## CuBr$_{2}$·4H$_{2}$O (P2$_{1}$/c)
r2SCAN+rVV10 results
computed electronic band gap: 1.27 eV

## Cs$_{3}$Dy$_{3}$HfS$_{8}$ (cesium dysprosium hafnium sulfide) (R$\bar{3}$m)
r2SCAN+rVV10 results
remark: 4f levels left out
computed electronic band gap: 2.15 eV

## BaWF$_{5}$ (barium tungsten fluoride) (C2/c)
HSE06 results
computed electronic band gap: 3.06 eV

## Rb$_{4}$PaPu$_{3}$S$_{8}$ (rubidium protactinium plutonium sulfide) (R$\bar{3}$m)
r2SCAN+rVV10 results
computed electronic band gap: 0.00 eV

## Sr3Pd2Ag3 (Cmcm)
r²SCAN results
computed electronic band gap: 0.00 eV

## CrRb$_{2}$Br$_{2}$Cl$_{2}$ (Cmce)
HSE06 results
computed electronic band gap: 2.86 eV

## RbHg$_{2}$VBr$_{8}$ (rubidium mercury vanadium bromide) (P$\bar{1}$)
HSE06 results
computed electronic band gap: 2.50 eV

## ReBr$_{5}$ (rhenium pentabromide) (P$\bar{1}$)
HSE06 results
computed electronic band gap: 0.08 eV

## Li$_{2}$BaIrCl$_{8}$ (lithium barium iridium chloride) (P$\bar{1}$)
HSE06 results
computed electronic band gap: 1.48 eV

## intermetallic YCo$_{4}$Zn$_{8}$ (I4/mmm)
r²SCAN results
computed electronic band gap: 0.00 eV

## RbK2AlAs2 (Ibam)
HSE06 results
computed electronic band gap: 1.11 eV

## K$_{3}$PrTb$_{2}$O$_{6}$ (potassium praseodymium terbium oxide) (C2/m)
r²SCAN results
remark: 4f levels left out
computed electronic band gap: 4.25 eV

## rock-salt potassium bromide
r2SCAN+rVV10 results
computed electronic band gap: 5.05 eV
experimental value: band gap 7.4 eV

## Sr3Ta2O7 (I4/mmm)
HSE06 results
computed electronic band gap: 0.00 eV

## intermetallic Yb$_{5}$Cu$_{2}$Cd (I4/mcm)
r²SCAN results
computed electronic band gap: 0.00 eV

## monoclinic ferric arsenate
HSE06 results
computed electronic band gap: 4.11 eV